First-principles data

1. gaseous WHCl2⁺, triplet, cation of: dichlorohydridotungsten: r2SCAN-D4//ωB97X-D3(BJ) (remark: the singlet is spin-contaminated, so the true gap is probably about twice this) Eel(S = 0) − Eel(S = 1) 0.26 eV